Computed values

Q: What does r²SCAN + T-matrix and Boltzmann transport give for Sn replacing C in 4H-SiC (4H, hex. C site, net charge +2, 1E+20 defects/cc, 300 K, relaxation-time approx., excl. free-carrier scattering) (remark: this method missed its lab check on dopants that give free carriers; the defect's scattering is probably a little low; rough, as its electronic state depends on the k-points)?
A: The phonon frequency at 50% cumulative lattice thermal conductivity is 2.4 THz and the phonon mean free path at 50% cumulative thermal conductivity is 390 nm.

Q: What does HSE06 (partly with r²SCAN force constants) + T-matrix and Boltzmann transport give for Fe replacing B in cubic BN (charge q = 0, 2S = 5, n_def = 1×10²⁰ cm⁻³, T = 300 K, BTE-RTA) (remark: the same calculation in r2SCAN missed its lab check; leaves out scattering by the defect's spin or reorientation)?
A: The phonon frequency at 50% cumulative lattice thermal conductivity is 10 THz and the phonon mean free path at 50% cumulative thermal conductivity is 110 nm.

Task: estimate the r²SCAN + T-matrix and Boltzmann transport result for interstitial C in wurtzite AlN (space group P63mc) (charge +2, no free-carrier scattering, 1e20 defects/cm³, 300 K, relaxation-time approximation) (remark: this method missed its lab check on dopants that give free carriers; the defect's scattering is probably a little low).
Answer: phonon frequency at 50% cumulative lattice thermal conductivity 3.1 THz and phonon mean free path at 50% cumulative thermal conductivity 180 nm

Q: What does PBEsol (partly with r²SCAN force constants) + T-matrix and Boltzmann transport give for Ru at a substitutional site in C (space group Fd-3m, no. 227) (BTE-RTA at 300 K, neutral defect density of 1e20 cm^-3) (remark: the same calculation in r2SCAN missed its lab check; from a small supercell, whose images affect the defect strongly)?
A: The phonon frequency at 50% cumulative lattice thermal conductivity is 12 THz and the phonon mean free path at 50% cumulative thermal conductivity is 150 nm.

Task: estimate the r²SCAN + T-matrix and Boltzmann transport result for H on Sb's site in zinc-blende GaSb (space group F-43m) (charge -2, H relaxed off the site, like an interstitial beside a vacancy, no free-carrier scattering, 1e20 defects/cm³, 300 K, relaxation-time approximation) (remark: this method missed its lab check on dopants that give free carriers; the defect's scattering is probably a little low; rough, as an atom is too loosely held to be harmonic).
Answer: phonon frequency at 50% cumulative lattice thermal conductivity 0.76 THz and phonon mean free path at 50% cumulative thermal conductivity 230 nm

Q: What does PBEsol (partly with r²SCAN force constants) + T-matrix and Boltzmann transport give for a vacancy on O's site in α-Ga2O3 (space group R-3c) (neutral, 1e20 defects/cm³, 300 K, relaxation-time approximation) (remark: the same calculation in r2SCAN missed its lab check; may not be converged in the phonon mesh; the change in the bonds probably reaches beyond the atoms calculated; a lower structure may have been missed; this charge state may not be the stable one)?
A: The phonon frequency at 50% cumulative lattice thermal conductivity is 2.5 THz and the phonon mean free path at 50% cumulative thermal conductivity is 54 nm.

Q: What does HSE06 (partly with r²SCAN force constants) + T-matrix and Boltzmann transport give for Se on N's site in wurtzite GaN (space group P63mc) (charge +1, no free-carrier scattering, 1e20 defects/cm³, 300 K, relaxation-time approximation) (remark: the same calculation in r2SCAN missed its lab check on dopants that give free carriers; the defect's scattering is probably a little low)?
A: The phonon frequency at 50% cumulative lattice thermal conductivity is 2.0 THz and the phonon mean free path at 50% cumulative thermal conductivity is 850 nm.

Task: estimate the r²SCAN + T-matrix and Boltzmann transport result for Co at a substitutional site in c-Si (uncharged, spin moment 1 μ_B per defect, 1e20 defects per cm³, 300 K, single-mode relaxation time approximation) (remark: this method missed its lab check; leaves out scattering by the defect's spin or reorientation; rough, as its electronic state depends on the k-points).
Answer: phonon frequency at 50% cumulative lattice thermal conductivity 4.3 THz and phonon mean free path at 50% cumulative thermal conductivity 64 nm

Q: What does HSE06 (partly with r²SCAN force constants) + T-matrix and Boltzmann transport give for B replacing As in cubic GaAs (BTE-RTA, T = 300 K, q = -2, n_def = 1e20 cm⁻³, carrier-phonon scattering not included) (remark: the same calculation in r2SCAN missed its lab check on dopants that give free carriers; the defect's scattering is probably a little low)?
A: The phonon frequency at 50% cumulative lattice thermal conductivity is 1.5 THz and the phonon mean free path at 50% cumulative thermal conductivity is 310 nm.